DFT results

Within r2SCAN+rVV10, H-terminated Ge(111) (one H per top Ge atom) with 0.8 HF per nm² adsorbed (in-plane supercell area: 1.25 nm2) (remark: a rebuilt layer, which a real surface needn't reach; from a provisional projection) is found to have a mean H-Ge ICOHP (added H bonded to 1 Ge) of -5.87 eV and a mean H-Ge bond order ICOBI (added H bonded to 1 Ge) of 0.86.